{"compound": "AlCa2Ga7", "space_group": "#21", "method": "HISS", "remark": "doubtful: it includes the strain energy of another functional's geometry", "mixing enthalpy with respect to I4/mmm CaAl4 and I4/mmm CaGa4 [meV atom⁻¹]": -15.29}